Simulation summary

formula	symmetry	system	theory	remark	maximum zone-center phonon frequency (no LO-TO splitting) [cm-1]
Nb3Ru	Fm-3m	at 15 GPa	HISS	without LO-TO splitting	263